{"compound": "cobaltaustinite (CaCo(AsO4)(OH))", "method": "r2SCAN+U shifted to the HSE06 gap", "refractive index n along [100] at λ = 589 nm": 1.83, "refractive index n_b at 589 nm": 1.80, "real part of the refractive index for E ∥ c at 589 nm": 1.83, "expt.": "refractive index 1.777 (cobaltaustinite, at 589 nm, least principal value), refractive index 1.802 (at 589 nm, greatest principal value)"}
{"compound": "RbKGa2Cl8", "space_group": "R-3", "method": "r2SCAN+rVV10", "electron effective mass in the ab plane [m_e]": 0.56, "electron effective mass m_e* along the c direction [m_e]": 0.71}
{"compound": "SiAsS3", "space_group": "C2/m", "method": "r2SCAN+rVV10", "electron DOS effective mass [m_e]": 1.5, "effective density of states at the conduction band edge at 300 K [cm^-3]": 4.7e+19, "energy difference between the first and second conduction bands [eV]": 0.03, "hole effective mass m_h* [m_e]": 1.3, "valence-band density-of-states effective mass [m_e]": 2.7, "VB effective density of states at 300 K [cm^-3]": 1.1e+20}
{"compound": "Eu2SiO4(CO3)", "space_group": "P-1", "method": "HSE06 hybrid DFT", "theoretical E_gap [eV]": 2.90}
{"compound": "MnFe2Pt5", "space_group": "Cmmm", "method": "r2SCAN meta-GGA", "magnetization M [μ_B/atom]": 0.00}
{"compound": "4H-BaRuO3", "space_group": "P63/mmc", "method": "HSE06 hybrid DFT", "electron effective mass along the lightest direction [m_e]": 0.86, "largest principal electron effective mass [m_e]": 1.0, "electron DOS effective mass [m_e]": 0.94, "effective density of states at the conduction band edge at 300 K [cm^-3]": 2.3e+19, "hole effective mass m_h* [m_e]": 2.4, "hole effective mass along the lightest direction [m_e]": 1.6}
{"compound": "CaPd3O6", "space_group": "Cmmm", "method": "r2SCAN meta-GGA", "energy above hull (E_hull) [meV/atom]": 0.0, "atomization energy per atom [eV atom⁻¹]": 4.30, "ρ_calc [g/cm3]": 6.50}
{"compound": "ScZr2Ni4Ge2Si2", "space_group": "Immm", "method": "r2SCAN meta-GGA", "G-modulus [GPa]": 103, "elastic modulus [GPa]": 254, "lateral contraction ratio ν": 0.24, "ρ_calc [g/cm3]": 6.89, "K [GPa]": 161, "universal anisotropy index A^U": 0.06}
{"compound": "NiCo2Te6", "space_group": "P-31m", "method": "r2SCAN+rVV10", "g(E_F) [per eV per atom]": 0.39}
{"compound": "Na2Pd3S4", "space_group": "Fddd", "method": "r2SCAN meta-GGA", "ΔH_f [eV atom⁻¹]": -0.70}
{"compound": "CoTi2S4", "space_group": "Fd-3m", "method": "HSE06 hybrid DFT", "theoretical direct gap E_g^dir [eV]": 1.01}
{"compound": "BaZnGa", "space_group": "P-1", "method": "r2SCAN meta-GGA", "Ga 4p electron count per atom (filled states)": 3.2, "centroid of the occupied Ga 4p PDOS (E_F = 0) [eV]": -1.80}
{"compound": "Ho2Cu2O5", "space_group": "Pna2_1", "method": "r2SCAN+U", "total magnetic moment without the 4f contribution [μB per formula unit]": 0.00}
{"compound": "HfZr2InB", "space_group": "P4/mmm", "method": "r2SCAN meta-GGA", "Hf 5d electron count per atom (filled states)": 2.9, "centroid of the occupied Hf 5d PDOS (E_F = 0) [eV]": -2.17, "Zr 4d electron count per atom (filled states)": 2.9, "centroid of the occupied Zr 4d PDOS (E_F = 0) [eV]": -2.08, "In 5s electron count per atom (filled states)": 1.1, "centroid of the occupied In 5s PDOS (E_F = 0) [eV]": -6.09}
{"compound": "HfNb2C3", "space_group": "Immm", "method": "r2SCAN meta-GGA", "DOS at E_F with SOC [per eV per atom]": 0.29, "cohesive energy per atom with spin-orbit coupling (SOC) [eV atom⁻¹]": 7.73}
{"compound": "BaIrIn", "space_group": "C2/m", "method": "r2SCAN meta-GGA", "unscreened free-carrier plasma energy ħω_p [eV]": 2.54, "minimum unscreened ħω_p over polarizations [eV]": 1.77, "ħω of the lowest plasmon [eV]": 10.75, "solar absorptance of an opaque sample [%]": 51, "fraction of daylight transmitted by a 10-nm-thick film [%]": 40, "hyperbolic bandwidth [eV]": 0.00}